DFT results

[vdW-DF-cx] Zr2NTe2 [P-3m1]: volume = 21 Å³/atom